Computed values

Formula, Symmetry, Case, Method, Remark, Result
Pt2CuAu, I4/mmm, keeping the Pt2CuZn lattice, r²SCAN+SOC, -, density of states within about 0.2 eV of the Fermi level 0.830 states/eV per atom; mean Fermi velocity 3.408 10⁵ m/s
VIr, I4_1/amd, -, HSE06 hybrid DFT, -, density of states within about 0.2 eV of the Fermi level 0.543 states/eV per atom; mean Fermi velocity 4.260 10⁵ m/s
Rb2K2Au4Se3S, Imm2, -, r2SCAN meta-GGA, -, density 5.836 g/cm³; mean distance to the nearest neighbour 2.721 Å; lattice constant a 6.647 Å; lattice constant b 13.57 Å; lattice constant c 8.242 Å; mean distance from Se to its 2 nearest neighbours 2.436 Å
KIn2TaSe4, I-42m, -, r2SCAN meta-GGA, -, density 5.112 g/cm³; mean distance to the nearest neighbour 2.715 Å; lattice constant a 7.859 Å; lattice constant c 8.053 Å; mean distance from In to its 4 nearest neighbours 3.158 Å
CsErS2, R-3m, -, r2SCAN meta-GGA, -, magnetic moment 0.75 μB/atom
W3TiC4, Pmm2, -, HISS+SOC, -, density of states within about 0.2 eV of the Fermi level 0.290 states/eV per atom
Ba2Ta2Se2OF2, I4/mmm, keeping the Ba2V2Se2OF2 lattice, DFT (PBEsol), doubtful: it relaxed to a cell whose proportions differ from the given one's by over 8%; without LO-TO splitting, highest zone-center phonon 651 cm-1
BaSn2Te3, P-3m1, -, TM, -, volume 35.0 Å³/atom
Cd2SeTe, P3m1, -, PET-MAD-S 1.6 (machine-learned potential), -, formation energy -0.65 eV/atom
Ti2TaNbGe2, P-4m2, -, HISS+SOC, -, volume 16.7 Å³/atom
ScRhNiLi, F-43m, -, PET-OMat-S (machine-learned potential), -, shear modulus (Hill average) 33.17 GPa; Young's modulus (Hill average) 89.90 GPa; elastic constant C11 128.6 GPa; elastic constant C12 90.93 GPa; elastic constant C44 48.46 GPa; Poisson's ratio (Hill average) 0.355
Ba2GaAl, R3m, -, DFT (PBEsol), -, volume 38.4 Å³/atom